DFT results

Compound & Space group & System & Theory & Remark & Result \\
\hline
single tin adatom at the B-type step edge, with its triangular microfacet, on palladium (111) & - & - & transition-state theory on r²SCAN+rVV10 with PBEsol's prefactor & this method missed its lab check on barriers; the slab's magnetism may be an artefact; only a scale, as the barrier is under 3 kT & single-path rate of terrace migration by hopping at 400 °C 1.5e+11 s⁻¹ \\
silylation channel of the gas-phase SnCl$_2$ + Si$_2$Cl$_6$ reaction leading to Sn(SiCl$_3$)Cl + SiCl$_4$ & - & - & PW6B95-D3(BJ)//ωB97X-D3(BJ) & not checked against measurements & Δ$_r$H(298 K) 36.1 kJ/mol \\
hydroxylated α-cristobalite SiO$_2$(101) with 4.9 single silanols per nm² & - & etch step (*O)2SiF2 + HCl(g) + H2O(g) → (*O)SiClF2 + *OH + H2O(g) (HCl breaking the Si-O back bond, with H2O as the proton's relay; once the site has reacted with 1 HF), 1.63 nm² supercell & HSE06-D3(BJ)//r²SCAN+rVV10 & not checked against measurements; a proton is already shared or passed in the adsorbed state & co-adsorption energy of both molecules before reaction (negative if bound) -0.98 eV \\
4H-SiC & P63mc & F on C's site next to vanadium (V, which isn't a vacancy) on Si's site, 4H polytype, charge +3, spin 1/2, on the quasi-cubic site of C and the quasi-cubic site of Si, about C1 symmetry, nucleus: C with 3 Si at 1.86 to 1.92 Å and 1 V at 1.89 Å, 1.89 Å from the atom with the most spin & r²SCAN on HSE06 geometries & - & Voronoi atomic spin population ρ -0.037 electrons \\